compound & space group & functional & ΔE(VB1–VB2) [eV] \\
\hline
AcP₃N₆ & Ibam & r²SCAN & 0.39 \\
CsMgCl₃·6H₂O & C2/c & r²SCAN & 0.00 \\
Na₂UMo₂O₁₀ & P2₁2₁2₁ & r²SCAN & 0.00 \\
Rb2SbBr5 & I4mm & r2SCAN+rVV10 & 0.40 \\
Cs2KCu3P2 & R-3m & r2SCAN+rVV10 & 0.14 \\
C₁₄H₁₈CdO₁₂S₂ & P1̄ & r2SCAN+rVV10 & 0.02 \\
TaSb₃O₈ & P1 & r²SCAN & 0.04 \\
Zn₃ScAlO₆ & R3m & r²SCAN & 0.00 \\
La₆Ti₂O₅S₈ & P2₁/m & r²SCAN & 0.06 \\
SiC₃H₉Cl & P2₁/m & r2SCAN+rVV10 & 0.00 \\
Rb₆TeO₆ & R3̄ & r²SCAN & 0.00 \\
Tb(CH₃ON)₂(HCO₂)₃ & C2 & r²SCAN & 0.03 \\
ordered K₀.₅Li₀.₅I & Cmcm & r2SCAN+rVV10 & 0.13 \\
Cs2PdBi2 & Cmcm & r2SCAN+rVV10 & 0.00 \\
Y₄Hf₃O₁₂ & P1̄ & r²SCAN & 0.00 \\
Ruddlesden–Popper Nd₂Ti₂O₅S₂ & - & r²SCAN & 0.00 \\
C₁₈H₂₀Li₂O₁₂ & P1̄ & r2SCAN+rVV10 & 0.93 \\
BaLaZnNbO₆ & P1 & r²SCAN & 0.09 \\
Sr₂P₂S₆·10H₂O & P1̄ & r2SCAN+rVV10 & 0.02 \\
CuAlGeTe4 & I-4 & r2SCAN+rVV10 & 0.00 \\
C9H8Cl3NO2 & P-1 & r2SCAN+rVV10 & 0.21 \\
Fr₂TlZrOF₅ & I4mm & r²SCAN & 0.66 \\
NASICON-type lithium indium phosphate & R3̄ & r²SCAN & 0.00 \\
PbSnPoSe & R3m & r2SCAN+rVV10 & 1.45 \\